Within rev-vdW-DF2, the reaction IrF6* → IrF5* + F* on Ir(211) precovered with 11.0 F per nm² (1.09 nm² cell) (remark: the barrier may be too high, as the path starts above the reactants' lowest state; the layer rearranges into a higher form than its reference, and a lower one may exist; a lower path, on which other bonds change too, may exist) is found to have an Ir-F bond length in the transition state (breaking bond) of 2.73 Å, a TS imaginary mode frequency with a frozen slab (absolute value) of 120 cm⁻¹, a net atomic Bader charges summed over the adsorbate in the transition state of -0.93 e and an E$_{ZPE}$(TS) − E$_{ZPE}$(IS) of -0.02 eV.